DFT results

At the DFT (r2SCAN) level, Sc2YN3 (Immm) (remark: doubtful) shows an effective mass of electrons of 0.23 m0.